- isolated W adatom on strained Al(111) (in-plane ε_xx = ε_yy = −1.5%): r2SCAN+rVV10 (remark: this method missed its lab check on metal adatoms; the adatom is metastable, as it's lower once it enters or rearranges the surface) adsorption energy relative to the free atom (negative = bound) -3.553 eV
- isolated Pt adatom on strained Ta(110) (in-plane ε_xx = ε_yy = −1.5%): r2SCAN+rVV10 (remark: this method missed its lab check on metal adatoms) adsorption energy relative to the free atom (negative = bound) -7.596 eV
- single Ta adatom on the Pt(100) surface: RPBE (remark: the same calculation in r2SCAN+rVV10 missed its lab check on metal adatoms; the adatom is metastable, as it's lower once it enters or rearranges the surface) adsorption energy relative to the free atom (negative = bound) -8.714 eV
- Cu/Rh(111) (single Cu adatom, 0.25 ML O): r2SCAN+rVV10 (remark: this method missed its lab check on metal adatoms; the program warned about an electronic state; the slab's magnetism may be an artefact; the added element's arrangement is assumed) adsorption energy relative to the free atom (negative = bound) -3.188 eV
- Mn single adatom on graphene, 3% biaxial stretch: r2SCAN+rVV10 (remark: this method missed its lab check on metal adatoms) adsorption energy relative to the free atom (negative = bound) -0.650 eV
- isolated Ge atom on pristine W₂N(001) (tetragonal, prototype β-Mo₂N): RPBE (remark: not checked against measurements; the surface is metastable, as it has a lower form) adsorption energy relative to the free atom (negative = bound) -4.608 eV
- a single W adatom on Ru(0001) with W in a quarter of its top layer: r2SCAN+rVV10 (remark: this method missed its lab check on metal adatoms; the added element's arrangement is assumed) adsorption energy relative to the free atom (negative = bound) -7.015 eV
- isolated Al atom on F–Si(111) with one F bonded to every outermost Si atom: DFT (PBEsol) (remark: the same calculation in r2SCAN+rVV10 missed its lab check on metal adatoms; an idealized termination) adsorption energy relative to the free atom (negative = bound) -1.947 eV